Computed values

Q: What does r²SCAN give for NbV5Mo6 [Immm]?
A: The volume is 15 Å³ per atom.